AuCuIn4 [P4/mmm] by DFT-PBEsol => lowest optical phonon frequency at Γ (imaginary shown as negative) 67.26 1/cm
Ba$_{8}$AuIn$_{2}$ [C2/m] by PET-MAD-S 1.6 (machine-learned potential) => lowest optical phonon frequency at Γ (imaginary shown as negative) 25.70 1/cm
CaLa2ZrO6 [R-3] by DFT-PBEsol => lowest optical phonon frequency at Γ (imaginary shown as negative) 88.89 1/cm
Sc2AuGa3 [P3m1] by DFT-PBEsol => lowest optical phonon frequency at Γ (imaginary shown as negative) 96.13 1/cm